Calculated properties

Within HSE, HfNa₂S₃ (Cmcm, orthorhombic) (remark: the crystal is unstable) is found to have a width of the voltage window against Na of 1.15 V.

Na2MgS2 (Ibam) was studied in HSE (remark: the crystal is unstable), where its width of the voltage window against Na equals 1.17 V.

tetragonal Na3SbS4 (P-421c) was studied in r2SCANh, where its width of the voltage window against Na equals 0.36 V.